First-principles data

Calculations on the Na$_{\mathrm{In}}$ defect (6-fold site) in In$_3$S$_4$ (space group I4$_1$/amd) (substitution level 1/12) with DFT (PBEsol) yield a near-Fermi-level density of states (DOS, window half-width ≈ 0.4 eV) of 0.202 states/eV per atom.
With AM05, we obtain for BaZnAlSi2 (space group I-4m2) a near-Fermi-level density of states (DOS, window half-width ≈ 0.4 eV) of 0.380 states/eV per atom.
With GFN1-xTB (tight binding), we obtain for CaTi$_2$O$_4$ (space group Cmcm) a near-Fermi-level density of states (DOS, window half-width ≈ 0.4 eV) of 0.848 states/eV per atom.
With hybrid DFT (HSE06), we obtain for the Ag$_{\mathrm{Cu}}$ defect (site 1 of 3) in Ru$_2$Co$_3$Cu$_5$ (space group P$\bar{6}$m2) (with 20% silver) a near-Fermi-level density of states (DOS, window half-width ≈ 0.4 eV) of 0.395 states/eV per atom, a degree of spin polarisation around E$_F$ of -31.06 %, a total spin moment m$_s$ of the cell of 8.788 μB and a maximum spin magnetic moment on a single atom of 2.261 μB.
Calculations on a neutral La interstitial in La2Y3ScTe6 (space group P-1) (36-atom cell) with DFT (PBEsol) yield a near-Fermi-level density of states (DOS, window half-width ≈ 0.4 eV) of 0.699 states/eV per atom.
Calculations on the Mg$_{\mathrm{Ta}}$ defect in Ta$_2$Si (space group I4/mcm) (substitution level 1/16) with N12 yield a near-Fermi-level density of states (DOS, window half-width ≈ 0.4 eV) of 0.574 states/eV per atom.
With DFT (PBEsol), we obtain for the Zn$_{\mathrm{Ag}}$ defect (next to 4 Ag and 8 Al) in Ag$_3$Al$_5$ (space group P$\bar{4}$m2) (substitution level 1/12) (remark: doubtful) a near-Fermi-level density of states (DOS, window half-width ≈ 0.4 eV) of 0.367 states/eV per atom.
With hybrid DFT (HSE06), we obtain for the neutral V$_{\mathrm{Au}}$ defect (next to 3 Ag, 1 Au and 8 Pd) in Pd$_4$Au$_2$Ag (space group P1) (28-atom host supercell) a near-Fermi-level density of states (DOS, window half-width ≈ 0.4 eV) of 0.678 states/eV per atom.
Calculations on Ta substituting for Ca (11-fold site) in Ca2AuGe2 (space group C2/m) (1 in 12) with BEEF-vdW yield a near-Fermi-level density of states (DOS, window half-width ≈ 0.4 eV) of 0.312 states/eV per atom.
Calculations on Ge substituting for Si (site 1 of 2) in Nb2IrPdSi2 (space group Pmc21) (1 in 8) with DFT (PBEsol) yield a near-Fermi-level density of states (DOS, window half-width ≈ 0.4 eV) of 0.503 states/eV per atom.
With rMS-RPBEl, we obtain for the As$_{\mathrm{Nb}}$ defect (site 1 of 2) in NbSe$_2$ (space group P6$_3$/mmc) (substitution level 1/12) a near-Fermi-level density of states (DOS, window half-width ≈ 0.4 eV) of 0.595 states/eV per atom.
With r²SCAN+SOC, we obtain for the neutral H$_{\mathrm{i}}$ defect in ordered Ga$_{0.5}$Al$_{0.5}$Bi (space group R3m) (28-atom host supercell) a near-Fermi-level density of states (DOS, window half-width ≈ 0.4 eV) of 0.138 states/eV per atom.
With HSE06+D3(BJ), we obtain for Pd$_3$Se$_4$ (space group R$\bar{3}$m) a near-Fermi-level density of states (DOS, window half-width ≈ 0.4 eV) of 0.297 states/eV per atom.
Calculations on the Ni$_{\mathrm{Zn}}$ defect (6-fold site) in Au$_6$Zn$_8$Sn (space group R$\bar{3}$) (substitution level 1/16) with DFT (r2SCAN) yield a near-Fermi-level density of states (DOS, window half-width ≈ 0.4 eV) of 0.304 states/eV per atom.
Calculations on the Se$_{\mathrm{Ta}}$ defect in 1T-TaS$_2$ (substitution level 1/9) with rVV10 yield a near-Fermi-level density of states (DOS, window half-width ≈ 0.4 eV) of 0.433 states/eV per atom.
Calculations on rock-salt ScSe (space group Fm-3m) with DFT (r2SCAN) yield a near-Fermi-level density of states (DOS, window half-width ≈ 0.4 eV) of 0.599 states/eV per atom.
Calculations on the Mn$_{\mathrm{Ni}}$ defect in Fe$_2$NiZnN (space group P4/mmm) (with 25% manganese) with DFT-LDA yield a near-Fermi-level density of states (DOS, window half-width ≈ 0.4 eV) of 0.804 states/eV per atom, a degree of spin polarisation around E$_F$ of -43.08 %, a total spin moment m$_s$ of the cell of 20.95 μB and a maximum spin magnetic moment on a single atom of 3.014 μB.
With DFT (PBEsol), we obtain for the Cl$_{\mathrm{S}}$ defect (site 2 of 2) in Sc$_6$Ge$_2$PS$_3$ (space group P$\bar{1}$) (substitution level 1/9) a near-Fermi-level density of states (DOS, window half-width ≈ 0.4 eV) of 0.297 states/eV per atom.
Calculations on Mg$_2$ScZn$_9$ (space group C2/m) with hybrid DFT (HSE06) yield a near-Fermi-level density of states (DOS, window half-width ≈ 0.4 eV) of 0.274 states/eV per atom.
With HSE06+D3(BJ), we obtain for the Cl$_{\mathrm{S}}$ defect (next to 2 Hf and 1 V) in Hf$_2$ZrVS$_8$ (space group P2/m) (substitution level 1/16) a near-Fermi-level density of states (DOS, window half-width ≈ 0.4 eV) of 0.013 states/eV per atom, a total spin moment m$_s$ of the cell of 3 μB and a maximum spin magnetic moment on a single atom of 1.802 μB.
Calculations on a neutral Cu vacancy (site 1 of 2) in TiCu6Al6 (space group C2/m) (26-atom cell) with DFT (PBEsol) yield a near-Fermi-level density of states (DOS, window half-width ≈ 0.4 eV) of 0.354 states/eV per atom.
Calculations on the Cd$_{\mathrm{Mg}}$ defect in Mg$_2$Cu$_3$P (space group P6$_3$/mmc) (substitution level 1/12) with DFT (PBEsol) yield a near-Fermi-level density of states (DOS, window half-width ≈ 0.4 eV) of 0.237 states/eV per atom.
Calculations on Zn substituting for Cu (site 1 of 2) in Ti2IrNiCu2Al2 (space group P-4m2) (1 in 8) with DFT (r2SCAN) yield a near-Fermi-level density of states (DOS, window half-width ≈ 0.4 eV) of 0.517 states/eV per atom.
Calculations on In substituting for Fe in a sheet of Fe2Ga2S5 (1 in 8) with DFT-LDA (remark: not the ground state; doubtful: the cells may be in different spin or electronic states, so their differences needn't come from the stated change) yield a near-Fermi-level density of states (DOS, window half-width ≈ 0.4 eV) of 0.592 states/eV per atom.